Computed values

With RPBE, we obtain for an adsorbed Au 2-mer on O-modified W(110) (2×1 adlayer, θ = 1/2, threefold-coordinated sites) (putative global minimum, unreacted with the surface) (remark: the same calculation in r2SCAN+rVV10 missed its lab check) a binding energy per atom relative to isolated adatoms (positive = bound) of 0.03 eV, an energy to remove one atom from the cluster as an isolated adatom of 0.05 eV, an energy per atom above the bulk-metal reference of 0.06 eV and a mean adsorption energy per atom relative to free atoms (positive = exothermic) of 2.40 eV. Calculations on a Mg substitutional on Al (Mg_Al) in θ-Al2O3 (No. 12) (on Al bonded to 6 O at 1.93 Å on average, magnetization 1 μB per cell at charge 0 and 0 μB per cell at charge -1) with r²SCAN + one-dimensional multiphonon theory with HSE06 coupling (remark: depends on the cell's size; from an extrapolated curve; near or past the s-wave limit, so it only shows fast capture; such values missed their lab check badly, and real capture can be far faster) yield a direct multiphonon-emission cross section for valence-band hole capture at 300 K, q = -1 of 6.6e-13 cm². With LAK with a full core hole on r²SCAN geometries, we obtain for an O atom (neighbours Ga at 1.83 Å (which has 4 O), Ga at 1.86 Å (4 O), Zn at 1.99 Å (4 O)) in amorphous phase of In-Ga-Zn-O with 1:3:2 cation stoichiometry (non-defective cell, melt-quench realization 8, spectrum broadened by 1 eV, photon energies calibrated using the experimental ZnO peak) (remark: not checked against measurements; a learned potential made the glass) an O K-edge absorption cross section at the 1st of 3 peaks of 1.12 Mb, an O K-edge XAS intensity at the top of peak 2 of 3 (as a cross section) of 0.89 Mb and an O K-edge XANES peak cross-section (peak 3 of 3) of 0.47 Mb. Calculations on a bilayer of WSiGeN4 (N-Ge-N-W-N-Si-N from the bottom) on WSiGeN4 (N-Si-N-W-N-Ge-N from the bottom) sliding from AbBcBbA BaAcAaB to AbBcBbA CbBaBbC stacking (atomic planes listed from the bottom, A/B/C for anions and a/b/c for cations) with r²SCAN+rVV10 (remark: not checked against measurements) yield an a (fixed at the monolayer value) of 2.945 Å, an absolute electrostatic potential step across an isolated WSiGeN4 layer on this lattice of 0.501 V, an interlayer binding energy (in AbBcBbA BaAcAaB stacking) of 30.14 meV/Å², a sliding barrier (out of AbBcBbA BaAcAaB stacking) of 40.46 meV per unit cell, a sliding barrier per area (out of AbBcBbA BaAcAaB stacking) of 5.388 meV/Å² and a sliding barrier (out of AbBcBbA CbBaBbC stacking) of 2.23 meV per unit cell.